DFT results

## 4H-SiC in P63mc, Co on Si's site, 4H polytype, hexagonal (h) Si site, charge -2, 3 unpaired electrons, no free-carrier scattering, averaged over directions
HSE06 (partly with r²SCAN force constants) + T-matrix and Boltzmann transport results
remark: the same calculation in r2SCAN missed its lab check on dopants that give free carriers; the defect's scattering is probably a little low; leaves out scattering by the defect's spin or reorientation; from a small supercell, whose images affect the defect strongly
lattice thermal conductivity at 300 K (1e17 defects/cm³): 470 W/(m K)
lattice thermal conductivity at 300 K (1e18 defects/cm³): 456 W/(m K)
lattice thermal conductivity at 300 K (1e19 defects/cm³): 380 W/(m K)
lattice thermal conductivity at 300 K (1e20 defects/cm³): 224 W/(m K)
lattice thermal conductivity at 300 K (1e21 defects/cm³): 102 W/(m K)

## AlN (aluminum nitride), Ce-for-Al substitution, +1 charge state, 1 × 10²⁰ defects per cm³, excluding phonon scattering by free carriers
HSE06 (partly with r²SCAN force constants) + T-matrix and Boltzmann transport results
remark: the same calculation in r2SCAN missed its lab check on dopants that give free carriers; the defect's scattering is probably a little low
lattice thermal conductivity at 300 K (perpendicular to c): 108 W/(m K)
lattice thermal conductivity at 300 K (along c): 113 W/(m K)

## baddeleyite-type hafnia, S-for-O substitution, neutral defect at a three-coordinate O site, S displaced from the site on relaxation, 1×10²⁰ defects per cm³, isotropic average
HSE06 (partly with r²SCAN force constants) + T-matrix and Boltzmann transport results
remark: the same calculation in r2SCAN missed its lab check; the host's anharmonic force constants fit less well than usual
lattice thermal conductivity at 300 K (with only the defect's mass change): 12.9 W/(m K)
lattice thermal conductivity at 300 K (with only the defect's force-constant change): 11.1 W/(m K)

## MgO (magnesia), Au-for-Mg substitution, -1 charge state, 1 × 10²⁰ defects per cm³, excluding phonon scattering by free carriers
HSE06 (partly with r²SCAN force constants) + T-matrix and Boltzmann transport results
remark: the same calculation in r2SCAN missed its lab check on dopants that give free carriers; the defect's scattering is probably a little low; may not be converged in the phonon mesh
lattice thermal conductivity at 300 K (free paths limited by boundaries to 20 nm): 16.6 W/(m K)
lattice thermal conductivity at 300 K (free paths limited by boundaries to 100 nm): 25.5 W/(m K)
lattice thermal conductivity at 300 K (free paths limited by boundaries to 1000 nm): 32.2 W/(m K)